Calculated properties

CrZrTe$_4$ (space group P2/m, monoclinic) by r²SCAN+rVV10 -> average Cr Bader charge 0.98 e, average Zr Bader charge 1.73 e, average Te Bader charge -0.68 e